| Formula | Case | Theory | Remark | Result |
|---|---|---|---|---|
| bare Ru(0001) | reaction Ru(tmm)(CO)3 → Ru(tmm)(CO)2* + CO* (Ru(tmm)(CO)3 = tricarbonyl(trimethylenemethane)ruthenium) at a full inhibitor layer of acetone (bound by acetone → C3H5O* + ½ H2; 4.4 per nm²), 1.57 nm² cell, gas at 10 Pa | transition-state theory on rev-vdW-DF2//r2SCAN+rVV10 | not checked against measurements; from a constrained structure, not a true saddle; the inhibitors move aside, over an unknown barrier; the top may be a constrained point on the way into the layer; with estimated vibrations | log10 of the site-normalized net reaction rate in s⁻¹ at 150 °C, with competing channels neglected -0.6; log10 of the site-normalized net reaction rate in s⁻¹ at 250 °C, with competing channels neglected -0.6; log10 of the site-normalized net reaction rate in s⁻¹ at 350 °C, with competing channels neglected -0.6 |
| clean (100) surface of TiN | reaction [C4H9S]* + MoO2(acac)2 → acac* + [C4H9S]MoO2(acac) (MoO2(acac)2 = bis(acetylacetonato)dioxomolybdenum) at a full inhibitor layer of butanethiol (bound by BuSH → C4H9S* + ½ H2; 5.6 per nm²), less one molecule per cell,, 1.78 nm² slab cell, gas phase at 10 Pa | transition-state theory on r2SCAN+rVV10 | not checked against measurements; a higher saddle may lie on the way; a structure isn't fully relaxed; from a constrained structure, not a true saddle; its electronic state is in doubt; other bonds change too; the reference layer relaxed to a lower form; with estimated vibrations | log10 of the site-normalized net reaction rate in s⁻¹ at 150 °C, with competing channels neglected -28.7; log10 of the site-normalized net reaction rate in s⁻¹ at 250 °C, with competing channels neglected -24.0; log10 of the site-normalized net reaction rate in s⁻¹ at 350 °C, with competing channels neglected -20.9 |
| a-Si3N4 with 4.3 F/nm² and 4.3 NH/nm² | reaction N-H* + Ru(dmbd)(CO)3 → N-Ru(CO)3(dmbd·H)* (Ru(dmbd)(CO)3 = tricarbonyl(2,3-dimethylbutadiene)ruthenium), 1.16 nm² slab cell, gas phase at 10 Pa | transition-state theory on optB88-vdW//r2SCAN+rVV10 | r2SCAN+rVV10 missed its lab check on sticking probabilities; its edge-sharing tetrahedra may be unusually reactive; one patch of a glass that a learned potential made; the product can fall back, so it assumes a further step that takes 1 s; the slab has a lower form; with estimated vibrations | log10 of the site-normalized net reaction rate in s⁻¹ at 150 °C, with competing channels neglected -13.3; log10 of the site-normalized net reaction rate in s⁻¹ at 250 °C, with competing channels neglected -12.2; log10 of the site-normalized net reaction rate in s⁻¹ at 350 °C, with competing channels neglected -12.7; log10 of the site-normalized net reaction rate in s⁻¹ at 450 °C, with competing channels neglected -13.0 |
| clean Cu(111) | reaction Ru(tmm)(CO)3 → Ru(CO)3* + tmm* (Ru(tmm)(CO)3 = tricarbonyl(trimethylenemethane)ruthenium) at a full inhibitor layer of octylphosphonic acid (bound by OctPO3H2 → PC8H18O3* + ½ H2; 5.4 per nm²), less one molecule per cell,, 1.48 nm² slab cell, gas phase at 10 Pa | transition-state theory on optB88-vdW//r2SCAN+rVV10 | not checked against measurements; a surface atom is drawn up, over an unknown barrier; from a constrained structure, not a true saddle; its electronic state is in doubt; the final products' energy is unknown; the inhibitors move aside, over an unknown barrier; the reference layer relaxed to a lower form; with estimated vibrations | log10 of the site-normalized net reaction rate in s⁻¹ at 150 °C, with competing channels neglected -35.0; log10 of the site-normalized net reaction rate in s⁻¹ at 250 °C, with competing channels neglected -28.4; log10 of the site-normalized net reaction rate in s⁻¹ at 350 °C, with competing channels neglected -23.9 |
| a-SiO2 with an OH site density of 4.1 sites/nm² | reaction O-H* + Ru(tmm)(CO)3 → O-Ru(CO)3(tmm·H)* (Ru(tmm)(CO)3 = tricarbonyl(trimethylenemethane)ruthenium) at a full inhibitor layer of benzoic acid (bound by PhCOOH + OH* → C7H5O2* + H2O; 3.4 per nm²), 1.45 nm² slab cell, gas phase at 10 Pa | transition-state theory on r2SCAN+rVV10 | not checked against measurements; from a constrained structure, not a true saddle; one patch of a glass that a learned potential made; other bonds change too; the final products' energy is unknown; the slab has a lower form; with estimated vibrations | log10 of the site-normalized net reaction rate in s⁻¹ at 150 °C, with competing channels neglected -31.2; log10 of the site-normalized net reaction rate in s⁻¹ at 250 °C, with competing channels neglected -25.5; log10 of the site-normalized net reaction rate in s⁻¹ at 350 °C, with competing channels neglected -21.7 |
| a-HfO2 with an OH site density of 6.7 sites/nm² | reaction [C6H6N]* + InMe3 → Me* + [C6H6N]InMe2 (InMe3 = trimethylindium) at a full inhibitor layer of aniline (bound by aniline + OH* → C6H6N* + H2O; 4.2 per nm²), less one molecule per cell,, 1.19 nm² slab cell, gas phase at 10 Pa | transition-state theory on r2SCAN+rVV10 | not checked against measurements; from a constrained structure, not a true saddle; one patch of a glass that a learned potential made; the products lie above the transition state; with estimated vibrations | log10 of the site-normalized net reaction rate in s⁻¹ at 150 °C, with competing channels neglected -7.2; log10 of the site-normalized net reaction rate in s⁻¹ at 250 °C, with competing channels neglected -5.4; log10 of the site-normalized net reaction rate in s⁻¹ at 350 °C, with competing channels neglected -4.8 |
| clean Mo(110) | reaction AlCl3 → AlCl* + Cl* + Cl* at a full inhibitor layer of butanethiol (bound by BuSH → C4H9S* + ½ H2; 5.9 per nm²), 1.54 nm² slab cell, gas phase at 10 Pa | transition-state theory on r2SCAN+rVV10 | not checked against measurements; from a constrained structure, not a true saddle; the inhibitors move aside, over an unknown barrier; the product can fall back, so it assumes a further step that takes 1 s; the top may be a constrained point on the way into the layer; with estimated vibrations | log10 of the site-normalized net reaction rate in s⁻¹ at 150 °C, with competing channels neglected -19.6; log10 of the site-normalized net reaction rate in s⁻¹ at 250 °C, with competing channels neglected -15.9; log10 of the site-normalized net reaction rate in s⁻¹ at 350 °C, with competing channels neglected -15.0 |
| bare Ir(111) | reaction Hf(NMe2)4 → Hf(NMe2)3* + NMe2* (Hf(NMe2)4 = tetrakis(dimethylamido)hafnium), 1.02 nm² cell, gas at 10 Pa | transition-state theory on rev-vdW-DF2//r2SCAN+rVV10 | this method missed its lab check on sticking probabilities; crowded by its periodic images; the product can fall back, so it assumes a further step that takes 1 s; the saddle may be that of another motion; with estimated vibrations | log10 of the site-normalized net reaction rate in s⁻¹ at 150 °C, with competing channels neglected -3.3; log10 of the site-normalized net reaction rate in s⁻¹ at 250 °C, with competing channels neglected -2.8; log10 of the site-normalized net reaction rate in s⁻¹ at 350 °C, with competing channels neglected -2.4; log10 of the site-normalized net reaction rate in s⁻¹ at 450 °C, with competing channels neglected -2.2 |